DFT results

At the PBEsol level, the band of the bend of CH bonded to two C and Ru (mixed with the C-C stretch of CH bonded to two C and Ru; wag of CH2 bonded to two C; the highest in wavenumber of 5 such; one mode per cell) at the reacting site after the step Si-H* + Ru(EtCp)(dmpd) → Si-Ru(EtCp)* + Hdmpd (dmpd = 2,4-dimethylpentadienyl) on H-terminated Si(100)-(2×1) (one H per dimer atom) (1.2 nm² cell) (remark: not checked against measurements; the product may have lower forms) shows an infrared band strength per cell for out-of-plane polarisation of 6.4 km/mol. According to r2SCAN+rVV10, the band of the skeletal bend at CH bonded to two C and Mg (the lower in wavenumber of 2 such; 2 modes per cell) at the reacting site after the step O-SiMe3* + MgCp2 → O-Mg(C5H5)* + Si(C5H5)Me3 (earlier: SiMe3(NMe2) binds at O-H and loses NMe2 as HNMe2) on hydroxylated α-cristobalite SiO2(101) (single silanols, 4.9 OH/nm²) (1.6 nm² cell) (remark: not checked against measurements; the product may have lower forms) has an infrared band strength per cell for out-of-plane polarisation of 0.4 km/mol. At the rev-vdW-DF2 level, the band of the N-H stretch of hydrogen-bonded NH bonded to two Si (one mode per cell) at the reacting site before the step O-H* + SiMe3(NMe2) → O-SiMe3* + HNMe2 on β-Si3N4(0001) with 6.0 OH and 6.0 NH per nm² (1.5 nm² cell) (remark: not checked against measurements) shows an infrared band strength per cell for out-of-plane polarisation of 10 km/mol. At the PBEsol level, the band of the bend of OH bonded to two Hf (the higher in wavenumber of 2 such; one mode per cell) at the reacting site after the step O-H* + SiMe3(NMe2) → O-SiMe3* + HNMe2 on amorphous HfO2 with 6.7 OH per nm² (1.2 nm² cell) (remark: not checked against measurements; one small patch, and a learned potential made the glass; the product may have lower forms) shows an infrared band strength per cell for out-of-plane polarisation of 20 km/mol.